Formula, Symmetry, Theory, me* [mₑ]
TlK₂AsCl₆, R3, optB88-vdW, 0.72
LuCsTe₂, R3̄m, AM05, 0.39